Computed values

single Rh atom on freestanding GaSe monolayer with one Se vacancy in the top Se layer, where it lands from below by r²SCAN+rVV10 => Rh Bader charge -0.07 e, Hirshfeld atomic spin moment, Rh 0.69 μ_B, total magnetic moment 1 μ_B, distance of closest approach between Rh and Ga atoms 2.23 Å, distance of closest approach between Rh and Se atoms 2.40 Å
amorphous In-Ga-Zn oxide (In:Ga:Zn = 2:1:3), Zn atom (neighbours O at 1.89, 1.96 and 1.99 Å; nearest metal In at 2.78 Å; 1.56 Å from the defect) at an O vacancy (charge +1; the missing O was bonded to 1 In and 2 Zn; nearest metals Zn at 1.6 Å, In at 2.0 Å, Zn at 2.5 Å, Zn at 3.3 Å and Zn at 3.4 Å) by LAK on r²SCAN geometries (remark: not checked against measurements; a learned potential made the glass; the structure isn't a minimum in HSE06; it may ionize in a larger cell; the isotropic part lacks core polarization; this form is never the stable one in HSE06) => zinc-67 isotropic hyperfine constant 60.5 MHz, ⁶⁷Zn hyperfine principal value (smallest in magnitude) 51.2 MHz, ⁶⁷Zn hyperfine coupling A_yy (intermediate-magnitude principal value) 56.2 MHz, principal ⁶⁷Zn HFCC (largest in magnitude) 74.1 MHz
vacancy-compensated Sc-doped Pca2₁ ZrO2, Sc on 6.25% of cation sites and vacancies on 1.56% of O sites, (001) film at -1% biaxial strain, one quasi-random Zr30Sc2O63 cell, single domain, axis 1 the long one and 3 along the polarization as counted from fluorite by r²SCAN+rVV10 (remark: not checked against measurements) => elastic constant C44 82 GPa, elastic constant C55 87 GPa, elastic constant C66 124 GPa
CuAu-ordered AlAs2Ga, point defect W_Ga, an ordered alloy by DD-RSH-CAM => emission FWHM at 300 K for hole capture in charge state 0 0.20 eV
180° ferroelectric domain wall parallel to (010) in the polar orthorhombic (Pca2_1) phase of HfO2, with the tetragonal pattern reversed and the polar layers shifted by half a cell, at +2% biaxial strain across the polar axis by r²SCAN+rVV10 => mean bond length d_av of Hf away from the domain wall 2.163 Å, ⟨d(Hf)⟩ at the DW 2.165 Å, d_mean(Hf) at the domain-wall-motion transition state 2.151 Å
an isolated pair of neutral P and Sr atoms, lowest electronic state found, relative to the separate atoms by scalar-relativistic CCSD(T) (remark: not checked against measurements) => interaction energy at a separation of 0.5 Å 1150.0 eV, interaction energy at a separation of 0.6 Å 648.5 eV, interaction energy at a separation of 0.7 Å 400.1 eV, interaction energy at a separation of 0.8 Å 264.6 eV, interaction energy at a separation of 0.9 Å 179.9 eV, interaction energy at a separation of 1 Å 121.6 eV
ScRuSi in Pnma, r2SCAN structure, axes b < a < c by r²SCAN + Boltzmann transport with a constant mean free path (remark: not checked against measurements) => Δρ_⊥/ρ_0 (orbital, averaged over three axes, Bλ = 100 T·nm) 1.4 %, Δρ_⊥/ρ_0 (orbital, averaged over three axes, Bλ = 1000 T·nm) 41 %, orbital Δρ_∥/ρ_0 averaged over three axes at Bℓ = 100 T·nm 0.81 %, orbital Δρ_∥/ρ_0 averaged over three axes at Bℓ = 1000 T·nm 19 %
gaseous RhBr4⁻, triplet, anion of: rhodium tetrabromide by PBE0-D3(BJ)//ωB97X-D3(BJ) (remark: a ground state's spin is unsure) => singlet–triplet splitting ΔE_ST (singlet minus triplet, no ZPE) 0.25 eV
gas-phase dissociative electron attachment e⁻ + AlH(NMe2)2 → Al(NMe2)2⁻ + H by CCSD(T)//ωB97X-D3(BJ) (remark: not checked against measurements) => thermodynamic energy threshold E_thr at 0 K 2.49 eV
Cu (111), bare, reaction Ru(tmm)(CO)3 → Ru(tmm)(CO)2* + CO* (Ru(tmm)(CO)3 = tricarbonyl(trimethylenemethane)ruthenium) at a full inhibitor layer of butylamine (bound by BuNH2 → C4H10N* + ½ H2; 6.1 per nm²), 1.48 nm² cell, gas at 10 Pa by transition-state theory on r²SCAN+rVV10 (remark: not checked against measurements; a surface atom is drawn up, over an unknown barrier; from a constrained structure, not a true saddle; with estimated vibrations) => base-10 logarithm of the Arrhenius A factor for reaction from the adsorbed precursor state in s⁻¹ at 250 °C 13.0, log10 of the first-order rate constant for reaction of the adsorbed species, in s⁻¹, at 250 °C -33.1
aqueous reaction with reactants Si(CH3)2(OSiH3)2 and H2O and products Si(OH)(CH3)2(OSiH3) and SiH3(OH), undissociated molecules at 1 mol/L in pure water, no explicit solvent by LC-ωPBE-D3(BJ)/SMD//B3LYP-D4 (remark: checked against only a few measurements) => ΔG_rxn at 25 °C 10.7 kJ/mol
the gas-phase reaction WCp2H2 → WCp2 + H2 by ωB97M(2)//PBE0-D3(BJ) (remark: not checked against measurements; spin-orbit coupling is treated only roughly) => reaction enthalpy change, ΔH_rxn (298 K) 196.7 kJ/mol